First-principles data

We ran r2SCAN shifted to the HSE06 gap on CaLi2SiS4 (space group I-42m) and found that its static index of refraction (electronic only) is 2.14, its ion-clamped dielectric constant is 4.59, its refractive index at a wavelength of 589 nm is 2.21, its Δn (long-wavelength limit) is 0.011, its Δn at 589 nm is 0.013 and its Abbe value is 23.

We ran r2SCAN+rVV10 shifted to the HSE06 gap on In3Hg2Ag3Te8 (space group P-4) and found that its static index of refraction (electronic only) is 3.17, its ion-clamped dielectric constant is 10.1, its refractive index at a wavelength of 589 nm is 3.64, its Δn (long-wavelength limit) is 0.002, its Δn at 589 nm is 0.048 and its E_onset (direct absorption, α = 1/μm) is 0.77 eV.

We ran r2SCAN+rVV10 shifted to the HSE06 gap on MnBaSe3 (space group C2/c) and found that its static index of refraction (electronic only) is 4.40, its ion-clamped dielectric constant is 19.3, its refractive index at a wavelength of 589 nm is 3.05, its Δn (long-wavelength limit) is 1.055, its Δn at 589 nm is 0.535 and its E_onset (direct absorption, α = 1/μm) is 0.23 eV.

When yavapaiite-type BaMoP2O8 is calculated with r2SCAN+U shifted to the HSE06 gap, the static index of refraction (electronic only) is 1.81, the ion-clamped dielectric constant is 3.29, the refractive index at a wavelength of 589 nm is 1.86, the Δn (long-wavelength limit) is 0.108, the Δn at 589 nm is 0.136 and the E_onset (direct absorption, α = 1/μm) is 3.35 eV.